First-principles data

When InGaPSb in Pmm2 (+1.5% uniaxial strain along [100]) is calculated with PBEsol, the elastic strain energy is 1.428 meV atom⁻¹ and the σ_uniaxial (tensile > 0) is 1.130 GPa.